First-principles data

Crystal, Case, Theory, Remark, Result
amorphous Ga-Zn oxide (Ga:Zn = 1:1), "O atom (bonded to 1 Ga and 2 Zn at 1.81 to 2.01 Å), defect-free, quenched sample 4", LAK on r2SCAN geometries, such values missed their lab check; a learned potential made the glass, ¹⁷O quadrupolar coupling constant C_Q 4.68 MHz
In-Ga-O in the amorphous phase (In:Ga at. ratio 1:2), "O atom (bonded to 1 In and 3 Ga; to 1 In and 2 Ga without the defect; 2.75 Å from the defect) at an O vacancy holding one H (charge -1; as H on metal; the missing O was bonded to 3 In and 1 Ga; nearest metals Ga at 1.8 Å, In at 2.2 Å, In at 2.4 Å, In at 2.7 Å and Ga at 2.8 Å)", r2SCAN, "such values missed their lab check; a learned potential made the glass; metals trap two of the electrons, and in HSE06 such forms are almost never as stable as charge +1; includes a lasting rearrangement of the glass", ¹⁷O quadrupolar coupling constant C_Q 2.57 MHz; quadrupole asymmetry parameter η 0.29
In-Ga-O in the amorphous phase (In:Ga at. ratio 2:1), "O atom (bonded to 4 In; to 4 In and 1 Ga without the defect; 3.95 Å from the defect) at interstitial H (charge -1; as a hydroxyl; nearest metals In at 2.4 Å, In at 2.5 Å, In at 2.5 Å, In at 2.6 Å and Ga at 3.0 Å)", r2SCAN, "such values missed their lab check; a learned potential made the glass; metals trap two of the electrons, and in HSE06 such forms are almost never as stable as charge +1; includes a lasting rearrangement of the glass; the sign means little, as η is near 1", ¹⁷O quadrupolar coupling constant C_Q -1.35 MHz; quadrupole asymmetry parameter η 0.91
Ga-Zn-O in the amorphous phase (Ga:Zn at. ratio 2:1), "O atom (bonded to 2 Ga and 1 Zn; 2.83 Å from the defect) at interstitial H (charge -1; as H on metal; nearest metals Ga at 1.6 Å, Ga at 2.5 Å, Ga at 2.9 Å, Ga at 3.0 Å and Ga at 3.2 Å)", LAK on r2SCAN geometries, such values missed their lab check; a learned potential made the glass; usually not the lowest form at this charge, ¹⁷O quadrupolar coupling constant C_Q 5.70 MHz
amorphous In-Ga-Zn oxide (In:Ga:Zn = 3:2:1), "O atom (bonded to 3 In at 2.08 to 2.15 Å), defect-free, quenched sample 6", r2SCAN with semicore states, such values missed their lab check; a learned potential made the glass, ¹⁷O quadrupolar coupling constant C_Q 5.03 MHz
amorphous Ga2O3, "O atom (bonded to 3 Ga at 1.84 to 1.97 Å) (the higher in coupling of 2 such), defect-free, quenched sample 7", LAK on r2SCAN geometries, such values missed their lab check; a learned potential made the glass, ¹⁷O quadrupolar coupling constant C_Q 5.38 MHz
amorphous In-Ga-Zn oxide (In:Ga:Zn = 2:3:1), "O atom (bonded to 2 In and 1 Ga; 2.60 Å from the defect) at an O vacancy holding one H (charge -1; as H on metal; the missing O was bonded to 1 In and 2 Ga; nearest metals In at 1.8 Å, Ga at 1.8 Å, Ga at 2.4 Å, Zn at 2.8 Å and In at 2.9 Å)", LAK on r2SCAN geometries, "such values missed their lab check; a learned potential made the glass; metals trap two of the electrons, and in HSE06 such forms are almost never as stable as charge +1", ¹⁷O quadrupolar coupling constant C_Q 4.76 MHz
amorphous 4:1:1 indium-gallium-zinc oxide, "O atom (bonded to 3 In and 1 Ga; 2.75 Å from the defect) at interstitial H (charge +1; as a hydroxyl; nearest metals In at 2.5 Å, In at 2.6 Å, In at 2.6 Å, In at 2.7 Å and Ga at 2.8 Å)", r2SCAN, such values missed their lab check; a learned potential made the glass, ¹⁷O quadrupolar coupling constant C_Q -2.29 MHz; quadrupole asymmetry parameter η 0.62
amorphous 1:3:6 indium-gallium-zinc oxide, "O atom (bonded to 1 In and 4 Zn; 3.61 Å from the defect) at interstitial H (charge +1; as a hydroxyl; nearest metals Ga at 2.4 Å, Ga at 2.5 Å, Zn at 2.6 Å, Zn at 2.7 Å and Ga at 2.9 Å)", r2SCAN, such values missed their lab check; a learned potential made the glass, ¹⁷O quadrupolar coupling constant C_Q 1.27 MHz; quadrupole asymmetry parameter η 0.30
amorphous In-Ga oxide (In:Ga = 3:1), "O atom (bonded to 4 In at 2.14 to 2.15 Å), defect-free, quenched sample 6", LAK on r2SCAN geometries, such values missed their lab check; a learned potential made the glass, ¹⁷O quadrupolar coupling constant C_Q -1.91 MHz
amorphous In-Ga oxide (In:Ga = 1:5), "O atom (bonded to 3 Ga at 1.84 to 1.89 Å) (the lower in coupling of 2 such), defect-free, quenched sample 8", r2SCAN with semicore states, such values missed their lab check; a learned potential made the glass, ¹⁷O quadrupolar coupling constant C_Q 4.56 MHz
amorphous 2:1:1 indium-gallium-zinc oxide, "O atom (bonded to 2 In and 1 Ga at 1.86 to 2.19 Å), defect-free, melt-quenched sample 8", LAK on r2SCAN geometries, such values missed their lab check; a learned potential made the glass, ¹⁷O quadrupolar coupling constant C_Q 3.26 MHz
amorphous 3:1:1 indium-gallium-zinc oxide, "O atom (bonded to 3 In; 2.68 Å from the defect) at an O vacancy holding one H (charge +1; as H on metal; the missing O was bonded to 4 In; nearest metals In at 2.1 Å, In at 2.3 Å, In at 2.3 Å, In at 2.5 Å and In at 3.1 Å)", HSE06 on r2SCAN geometries, such values missed their lab check; a learned potential made the glass, ¹⁷O quadrupolar coupling constant C_Q 6.15 MHz
amorphous In-Ga-Zn oxide (In:Ga:Zn = 1:3:2), "O atom (of a hydroxyl; neighbours Zn at 2.01 Å (which has 4 O), In at 2.21 Å (5 O), Zn at 2.23 Å (4 O); H at 0.971 Å; 0.97 Å from the defect) at interstitial H (charge +1; as a hydroxyl; nearest metals Zn at 2.4 Å, In at 2.5 Å, Zn at 2.6 Å, Ga at 2.8 Å and Zn at 3.5 Å)", r2SCAN, such values missed their lab check; a learned potential made the glass, ¹⁷O quadrupolar coupling constant C_Q -5.65 MHz; quadrupole asymmetry parameter η 0.11
Ga-Zn-O in the amorphous phase (Ga:Zn at. ratio 5:1), "O atom (bonded to 3 Ga; 3.86 Å from the defect) at an O vacancy (charge 0; the missing O was bonded to 3 Ga; nearest metals Ga at 1.4 Å, Ga at 1.6 Å, Ga at 2.0 Å, Ga at 2.8 Å and Zn at 3.1 Å)", LAK on r2SCAN geometries, such values missed their lab check; a learned potential made the glass, ¹⁷O quadrupolar coupling constant C_Q 5.03 MHz
Ga-Zn-O in the amorphous phase (Ga:Zn at. ratio 1:5), "O atom (bonded to 4 Zn; 2.80 Å from the defect) at an O vacancy with one H 2.4 Å away (charge -1; as H on metal; the missing O was bonded to 4 Zn; the metals nearest to the vacant site are Zn at 1.6 Å, Zn at 1.6 Å, Zn at 1.8 Å, Zn at 2.3 Å and Zn at 3.2 Å)", HSE06 on r2SCAN geometries, "such values missed their lab check; a learned potential made the glass; the structure isn't a minimum in HSE06; it may ionize in a larger cell; metals trap two of the electrons, and in HSE06 such forms are almost never as stable as charge +1", ¹⁷O quadrupolar coupling constant C_Q -2.31 MHz
amorphous 1:1:2 indium-gallium-zinc oxide, "O atom (bonded to 1 Ga and 3 Zn at 1.87 to 2.14 Å), defect-free, melt-quenched sample 7", r2SCAN with semicore states, such values missed their lab check; a learned potential made the glass, ¹⁷O quadrupolar coupling constant C_Q -2.24 MHz
amorphous Ga-Zn oxide (Ga:Zn = 1:2), "O atom (bonded to 4 Zn; 3.12 Å from the defect) at an O vacancy holding one H (charge -1; as H on metal; the missing O was bonded to 4 Zn; nearest metals Zn at 1.8 Å, Zn at 1.8 Å, Zn at 2.0 Å, Zn at 2.2 Å and Ga at 3.1 Å)", HSE06 on r2SCAN geometries, "such values missed their lab check; a learned potential made the glass; it may ionize in a larger cell; metals trap two of the electrons, and in HSE06 such forms are almost never as stable as charge +1", ¹⁷O quadrupolar coupling constant C_Q 1.89 MHz
amorphous In-Ga-Zn oxide (In:Ga:Zn = 1:4:1), "O atom (bonded to 2 In and 1 Zn; 3.62 Å from the defect) at interstitial H (charge +1; as a hydroxyl; nearest metals Ga at 2.3 Å, Zn at 2.3 Å, Ga at 2.4 Å, Ga at 2.5 Å and In at 2.8 Å)", r2SCAN, such values missed their lab check; a learned potential made the glass, ¹⁷O quadrupolar coupling constant C_Q 5.02 MHz; quadrupole asymmetry parameter η 0.52
amorphous 1:1:4 indium-gallium-zinc oxide, "O atom (bonded to 2 In and 2 Zn; 2.62 Å from the defect) at an O vacancy holding one H (charge -1; as H on metal; the missing O was bonded to 1 In and 2 Zn; nearest metals Zn at 1.6 Å, Zn at 1.8 Å, In at 1.8 Å, In at 2.8 Å and Zn at 2.8 Å)", HSE06 on r2SCAN geometries, "such values missed their lab check; a learned potential made the glass; metals trap two of the electrons, and in HSE06 such forms are almost never as stable as charge +1", ¹⁷O quadrupolar coupling constant C_Q -2.32 MHz
amorphous 10:1:1 indium-gallium-zinc oxide, "O atom (bonded to 2 In and 1 Ga at 1.87 to 2.02 Å), defect-free, melt-quenched sample 5", r2SCAN with semicore states, such values missed their lab check; a learned potential made the glass, ¹⁷O quadrupolar coupling constant C_Q 5.13 MHz
amorphous In-Zn oxide (In:Zn = 2:1), "O atom (neighbours Zn at 2.17 Å (which has 5 O), In at 2.27 Å (5 O), In at 2.28 Å (5 O), In at 2.30 Å (5 O), In at 2.31 Å (6 O); 2.33 Å from the defect) at an O vacancy (charge 0; the missing O was bonded to 3 In; nearest metals In at 1.7 Å, In at 2.3 Å, In at 2.5 Å, In at 3.0 Å and In at 3.2 Å)", LAK on r2SCAN geometries, such values missed their lab check; a learned potential made the glass; the structure isn't a minimum in HSE06, ¹⁷O quadrupolar coupling constant C_Q 1.67 MHz; quadrupole asymmetry parameter η 0.85
amorphous 2:1:2 indium-gallium-zinc oxide, "O atom (bonded to 1 In and 3 Zn; 2.31 Å from the defect) at an O vacancy (charge 0; the missing O was bonded to 1 Ga and 3 Zn; nearest metals Zn at 1.2 Å, Ga at 1.9 Å, Zn at 2.3 Å, Zn at 2.6 Å and Zn at 3.6 Å)", LAK on r2SCAN geometries, such values missed their lab check; a learned potential made the glass, ¹⁷O quadrupolar coupling constant C_Q 2.12 MHz
amorphous 5:1:3 indium-gallium-zinc oxide, "O atom (bonded to 3 In and 1 Zn at 1.94 to 2.28 Å), defect-free, melt-quenched sample 6", LAK on r2SCAN geometries, such values missed their lab check; a learned potential made the glass, ¹⁷O quadrupolar coupling constant C_Q -1.57 MHz
In-Zn-O in the amorphous phase (In:Zn at. ratio 1:5), "O atom (bonded to 3 Zn; to 4 Zn without the defect; 2.98 Å from the defect) at interstitial H (charge -1; as H on metal; nearest metals Zn at 1.6 Å, Zn at 1.7 Å, Zn at 2.4 Å, Zn at 2.5 Å and In at 3.1 Å)", r2SCAN, such values missed their lab check; a learned potential made the glass; usually not the lowest form at this charge, ¹⁷O quadrupolar coupling constant C_Q -4.01 MHz; quadrupole asymmetry parameter η 0.62
amorphous 1:2:1 indium-gallium-zinc oxide, "O atom (bonded to 1 In, 1 Ga and 1 Zn at 1.85 to 2.27 Å), defect-free, melt-quenched sample 6", LAK on r2SCAN geometries, such values missed their lab check; a learned potential made the glass, ¹⁷O quadrupolar coupling constant C_Q 4.93 MHz
In-Ga-O in the amorphous phase (In:Ga at. ratio 1:1), "O atom (bonded to 1 In and 3 Ga; to 3 Ga without the defect; 3.38 Å from the defect) at an O vacancy (charge 0; the missing O was bonded to 1 In and 2 Ga; nearest metals Ga at 1.5 Å, Ga at 1.7 Å, In at 2.3 Å, In at 3.5 Å and In at 3.6 Å)", r2SCAN, "such values missed their lab check; a learned potential made the glass; the sign means little, as η is near 1", ¹⁷O quadrupolar coupling constant C_Q -3.73 MHz; quadrupole asymmetry parameter η 0.99
In-Zn-O in the amorphous phase (In:Zn at. ratio 1:1), "O atom (bonded to 3 In and 1 Zn; to 4 In without the defect; 3.82 Å from the defect) at an O vacancy holding two H (charge +2; as one H on metal and a hydroxyl; the missing O was bonded to 3 In; nearest metals In at 1.9 Å, In at 2.3 Å, In at 2.7 Å, Zn at 3.3 Å and Zn at 3.4 Å)", HSE06 on r2SCAN geometries, such values missed their lab check; a learned potential made the glass; includes a lasting rearrangement of the glass, ¹⁷O quadrupolar coupling constant C_Q 5.64 MHz
amorphous In-Zn oxide (In:Zn = 1:2), "O atom (bonded to 2 In and 1 Zn; 3.60 Å from the defect) at interstitial H (charge -1; as a hydroxyl; nearest metals Zn at 2.5 Å, In at 2.8 Å, Zn at 2.9 Å, Zn at 3.1 Å and In at 3.1 Å)", HSE06 on r2SCAN geometries, "such values missed their lab check; a learned potential made the glass; it may ionize in a larger cell; metals trap two of the electrons, and in HSE06 such forms are almost never as stable as charge +1", ¹⁷O quadrupolar coupling constant C_Q 5.07 MHz
amorphous-phase InGaZnO4, "O atom (bonded to 1 In, 1 Ga and 1 Zn; 3.94 Å from the defect) at an O vacancy (charge +2; the missing O was bonded to 4 Zn; nearest metals Zn at 2.3 Å, Zn at 2.4 Å, Zn at 2.4 Å, Zn at 3.3 Å and Zn at 3.4 Å)", r2SCAN, such values missed their lab check; a learned potential made the glass, ¹⁷O quadrupolar coupling constant C_Q 4.73 MHz; quadrupole asymmetry parameter η 0.59